Computed values

Pb2CdI6 [P-31m] / rev-vdW-DF2 / bulk modulus B0 14 GPa
TiMoN2 [P312] / PET-OMat-S (machine-learned potential) / bulk modulus B0 299 GPa
Zn6STe5 [C222] / Stillinger-Weber (force field) / bulk modulus B0 67 GPa
KLaGe₂O₆ [Imm2, No. 44] / LC-ωPBE (remark: doubtful: the cell is unstable against strain in DFT) / bulk modulus B0 223 GPa
NiYSe [Amm2, No. 38] / SevenNet-0 (machine-learned potential) / bulk modulus B0 129 GPa
Ti₂Zn₂C [R3̄m, No. 166] / PBEsol / bulk modulus B0 117 GPa
ordered GaBr₀.₇₅Cl₀.₂₅ [Cm, No. 8] / r2SCAN+D3(BJ) (remark: doubtful: it relaxed to a cell whose proportions differ from the given one's by over 8%) / bulk modulus B0 18 GPa
KAg₂Sb [Fm3̄m, No. 225] / PET-OMat-S (machine-learned potential) / bulk modulus B0 37 GPa
Nb6TeSe [Pm-3] / HSE06 / bulk modulus B0 175 GPa
HfTiPdCu [P4mm, No. 99] / PBEsol / bulk modulus B0 152 GPa
K2TlAsCl6 [R3] / MACE-MPA-0 (machine-learned potential) / bulk modulus B0 12 GPa
VMo₅Ge₂ [P4̄m2, No. 115] / MACE-MPA-0 (machine-learned potential) / bulk modulus B0 244 GPa
Co₃NiV₂Si₆ [Fmm2, No. 42] / PBEsol / bulk modulus B0 195 GPa
Li₂CaMgCl₆ [R3, No. 146] / PET-MAD-S 1.6+D3(BJ) (machine-learned potential) / bulk modulus B0 35 GPa
Pb₃SSe₂ [C2/c, No. 15] / PET-OMat-S (machine-learned potential) / bulk modulus B0 47 GPa
RhNiCu [P3m1, No. 156] / MACE-MPA-0 (machine-learned potential) / bulk modulus B0 184 GPa
Pb₄MgS₃Se₂ [I4mm, No. 107] / PET-OMAD-S (machine-learned potential) / bulk modulus B0 50 GPa
SnSc2Se4 [R-3m] / rVV10 / bulk modulus B0 39 GPa
Pb3Hf2TiO9 [P3m1] / PBEsol / bulk modulus B0 140 GPa
Ti₄ZnPd [Cmmm, No. 65] / PBEsol / bulk modulus B0 137 GPa
Na₂NiO₂ [R3̄m, No. 166] / PBEsol / bulk modulus B0 39 GPa
GaAl₃As₃Bi [R3m, No. 160] / GFN1-xTB (tight binding) / bulk modulus B0 48 GPa
Ni₃InSn₂ [P6/mmm, No. 191] / vdW-DF-cx / bulk modulus B0 118 GPa
Cd₄MnSeTe₄ [R3m, No. 160] / PET-OMat-S (machine-learned potential) (remark: not the ground state) / bulk modulus B0 37 GPa
YNiZnSi₂ [I4̄m2, No. 119] / HSE06 / bulk modulus B0 123 GPa
Sr₂Ag₂Al [Immm, No. 71] / PBEsol / bulk modulus B0 44 GPa
Zr4Ge2CN [P-3m1] / PET-OMat-S (machine-learned potential) / bulk modulus B0 146 GPa
TaBrCl [P3m1, No. 156] / rVV10 / bulk modulus B0 47 GPa
KMgPCl6 [P312] / PBEsol / bulk modulus B0 18 GPa
HfZr₂N₃ [P6̄m2, No. 187] / PET-MAD-S 1.6 (machine-learned potential) / bulk modulus B0 232 GPa
Mn₃MoS₈ [R3̄m, No. 166] / rVV10 (remark: doubtful) / bulk modulus B0 37 GPa
ScInSSe [R3m, No. 160] / MACE-MPA-0 (machine-learned potential) / bulk modulus B0 29 GPa